Simulation summary

With PBEsol, we obtain for the (101) surface of Ag4Cu (space group P4/nmm) (11.3 Å film) a density of states N(E) averaged over approximately EF ± 0.2 eV of 0.268 states/eV per atom.
With mBEEF, we obtain for tetragonal ZrMnPt2(100) surface (space group I4/mmm) (6.0 Å thick layer) a density of states N(E) averaged over approximately EF ± 0.2 eV of 0.711 states/eV per atom, a spin polarization around the Fermi energy of -11.98 % and a maximum local spin moment of 4.430 μB.
Calculations on the (001) surface of PdSbF6 (space group Fm-3m) (4.2 Å film) with r2SCAN+SOC yield a density of states N(E) averaged over approximately EF ± 0.2 eV of 0.628 states/eV per atom.
With LDA, we obtain for cubic NbWMo2 (space group F-43m) a density of states N(E) averaged over approximately EF ± 0.2 eV of 0.443 states/eV per atom and an average vF of 7.287 10⁵ m/s.
With LDA, we obtain for the (11-20) surface of Ru2RhCoAl4 (space group R3m) (6.2 Å film) a density of states N(E) averaged over approximately EF ± 0.2 eV of 0.915 states/eV per atom.
Calculations on orthorhombic HfTiSi(010) surface (space group Pnma) (9.1 Å thick layer) with MGGAC yield a density of states N(E) averaged over approximately EF ± 0.2 eV of 0.852 states/eV per atom.
With r2SCAN, we obtain for trigonal WAlN2 (space group P3m1) a density of states N(E) averaged over approximately EF ± 0.2 eV of 0.232 states/eV per atom.
With r2SCAN, we obtain for monoclinic Pd5S2(001) surface (space group C2/c) (10.7 Å thick layer) a density of states N(E) averaged over approximately EF ± 0.2 eV of 0.410 states/eV per atom.
Calculations on tetragonal LaMnFeSi2(100) surface (space group I-4m2) (5.9 Å thick layer) with r2SCAN yield a density of states N(E) averaged over approximately EF ± 0.2 eV of 0.404 states/eV per atom, a spin polarization around the Fermi energy of -12.80 % and a maximum local spin moment of 3.619 μB.
Calculations on Hf4SbAs2P (space group P-6m2) with r2SCAN+rVV10 yield a density of states N(E) averaged over approximately EF ± 0.2 eV of 0.242 states/eV per atom.
Calculations on a slab model of the (101) surface of ScAgAs2 (slab thickness of about 11 Å, surface indexed in the ordered cell) with vdW-DF-C09 yield a density of states N(E) averaged over approximately EF ± 0.2 eV of 0.416 states/eV per atom.
With PBEsol, we obtain for a slab model of the (101) surface of Lu2BiO2 (~7 Å thick, indexed on the ordered crystal's axes, outermost Lu replaced by Sc) a density of states N(E) averaged over approximately EF ± 0.2 eV of 0.222 states/eV per atom.